First-principles data

Task: estimate the DFT (PBEsol) result for a 2D form of AsBrTa (remark: doubtful).
Answer: vacuum work function 3.86 eV

Task: estimate the DFT (PBEsol) result for a 2D form of titanium tribromide (TiBr3).
Answer: vacuum work function 4.89 eV

Q: What does DFT (r2SCAN) give for a 2D form of SSeTa (at the lattice parameters of MoSSe) (remark: doubtful)?
A: The vacuum work function is 5.48 eV.

Task: estimate the DFT (PBE) result for a 2D form of HfSe2Te2Zr (biaxial strain ε_∥ = +1.2%).
Answer: vacuum work function 4.79 eV

Q: What does DFT (PBEsol) give for a 2D form of ordered Zr0.5Ti0.5Te2 (biaxial strain ε_∥ = +1.5%)?
A: The vacuum work function is 4.95 eV.

Q: What does DFT (PBEsol) give for a 2D form of carbon (C) (biaxial strain ε_∥ = +1.2%) (remark: doubtful)?
A: The vacuum work function is 4.41 eV.

Q: What does PBE+rVV10L give for a 2D form of Se4SnV?
A: The vacuum work function is 5.49 eV.

Q: What does DFT (PBEsol) give for a 2D form of AsINi2 (remark: doubtful)?
A: The vacuum work function is 5.18 eV.